Crystal  Symmetry  Case  Method  Distance from the W atom to its nearest neighbour, C (charge +4) [Å]  Distance from the W atom to its nearest neighbour, C (charge +3) [Å]  Distance from the W atom to its nearest neighbour, C (charge +1) [Å]  Distance from the W atom to its nearest neighbour, C (charge 0) [Å]
3C-silicon carbide  F-43m  interstitial W  r2SCAN meta-GGA  1.83  1.92  1.83  1.83